Calculated properties

With r2SCAN meta-GGA, we obtain for BaLa2Hf6N9 in C2/m, no. 12 a shear elastic modulus of 136 GPa and a Young modulus of 329 GPa.

Calculations on Ta5Ni13Pd2 in I4/mmm, no. 139 with r2SCAN meta-GGA yield a shear elastic modulus of 100 GPa and a Young modulus of 263 GPa.

With r2SCAN meta-GGA, we obtain for YHf3TiRu5 in R3m a shear elastic modulus of 90 GPa and a Young modulus of 234 GPa.

Calculations on Ba4FeMo3O16 in P-4, no. 81 with r²SCAN+U yield a shear elastic modulus of 24 GPa and a Young modulus of 65 GPa.